* Ni12Mn3Mo (#123): r²SCAN electron occupation of the 4d subshell per molybdenum atom 5.4, centre of gravity of the occupied Mo 4d states with respect to the Fermi energy -3.65 eV, electron occupation of the 3d subshell per manganese atom 5.7, centre of gravity of the occupied Mn 3d states with respect to the Fermi energy -2.62 eV, electron occupation of the 3d subshell per nickel atom 8.8, centre of gravity of the occupied Ni 3d states with respect to the Fermi energy -2.25 eV
* Ni3Pt4Al (I4/mmm): r²SCAN electron occupation of the 3d subshell per nickel atom 8.7, centre of gravity of the occupied Ni 3d states with respect to the Fermi energy -2.00 eV, electron occupation of the 5d subshell per platinum atom 9.0, centre of gravity of the occupied Pt 5d states with respect to the Fermi energy -3.83 eV, electron occupation of the 3p subshell per aluminum atom 2.3, centre of gravity of the occupied Al 3p states with respect to the Fermi energy -4.91 eV
* Zn3CoHf (#11): r²SCAN electron occupation of the 5d subshell per hafnium atom 3.5, centre of gravity of the occupied Hf 5d states with respect to the Fermi energy -2.49 eV, electron occupation of the 3d subshell per cobalt atom 8.1, centre of gravity of the occupied Co 3d states with respect to the Fermi energy -1.67 eV, electron occupation of the 3d subshell per zinc atom 10, centre of gravity of the occupied Zn 3d states with respect to the Fermi energy -7.60 eV
* InAuCu2S4 (#121): r²SCAN electron occupation of the 5p subshell per indium atom 1.6, electron occupation of the 3p subshell per sulfur atom 4.7, centre of gravity of the occupied S 3p states with respect to the Fermi energy -3.67 eV
* Sc3Rh2PdSn3 (P-62m): r²SCAN electron occupation of the 3d subshell per scandium atom 1.8, centre of gravity of the occupied Sc 3d states with respect to the Fermi energy -2.13 eV, electron occupation of the 4d subshell per rhodium atom 8.5, centre of gravity of the occupied Rh 4d states with respect to the Fermi energy -2.41 eV, electron occupation of the 4d subshell per palladium atom 9.3, centre of gravity of the occupied Pd 4d states with respect to the Fermi energy -4.03 eV
* skutterudite Pt4BaGe12: r²SCAN electron occupation of the 5p subshell per barium atom 5.9, centre of gravity of the occupied Ba 5p states with respect to the Fermi energy -13.19 eV, electron occupation of the 5d subshell per platinum atom 8.9, centre of gravity of the occupied Pt 5d states with respect to the Fermi energy -3.72 eV, electron occupation of the 4s subshell per germanium atom 1.5, centre of gravity of the occupied Ge 4s states with respect to the Fermi energy -8.12 eV
* Ga3HfSc (#63): r²SCAN electron occupation of the 3d subshell per scandium atom 1.9, centre of gravity of the occupied Sc 3d states with respect to the Fermi energy -1.86 eV, electron occupation of the 5d subshell per hafnium atom 3.1, centre of gravity of the occupied Hf 5d states with respect to the Fermi energy -1.98 eV, electron occupation of the 4s subshell per gallium atom 1.0, centre of gravity of the occupied Ga 4s states with respect to the Fermi energy -7.41 eV
* Ru3UCs2O12 (#166): r²SCAN electron occupation of the 5p subshell per cesium atom 5.9, centre of gravity of the occupied Cs 5p states with respect to the Fermi energy -7.00 eV, electron occupation of the 6d subshell per uranium atom 1.7, centre of gravity of the occupied U 6d states with respect to the Fermi energy -3.92 eV, electron occupation of the 5f subshell per uranium atom 2.5, centre of gravity of the occupied U 5f states with respect to the Fermi energy -2.43 eV